First-principles data

r2SCAN predicts that Ga<sub>2</sub>HfTaN<sub>5</sub> (space group Pmn2<sub>1</sub>) has an enthalpy of formation of -0.96 eV/atom.

r2SCAN gives Y<sub>4</sub>Fe<sub>3</sub>CoB<sub>4</sub> (space group P-4m2) an enthalpy of formation of -0.33 eV/atom.

r2SCAN predicts that RbBeSb (space group P6<sub>3</sub>/mmc) has an average volume per atom of 32.0 Å³ per atom.

r2SCAN+rVV10 predicts that Ti<sub>2</sub>AuZnSb<sub>3</sub> (space group Aem2) has a maximum atomic magnetic moment μ<sub>max</sub> of 0.54 μ_B, a μ<sub>0M</sub> of 0.00 T and an absolute DOS spin polarization at E<sub>F</sub> of 0.00 %.

r2SCAN+rVV10 predicts that Cu3In2Ga3P2S6 (space group I-43m) has a mass density of 4.56 g/cm3, an E<sub>compound</sub> − E<sub>competing</sub> phases of 6 meV per atom and a crystal binding energy relative to isolated atoms of 3.89 eV/atom.

r2SCAN+U+rVV10 predicts that TiW<sub>2</sub>O<sub>7</sub> (space group Pc) has an enthalpy of formation of -2.44 eV/atom.

TASK predicts that CaSi<sub>2</sub>O<sub>5</sub> (space group Pbam) has a calculated direct–fundamental bandgap difference (TASK) of 0.01 eV.

r2SCAN+rVV10 predicts that BiSnCl<sub>5</sub> (space group C2) has a net magnetic moment μ of 0.00 Bohr magnetons per atom.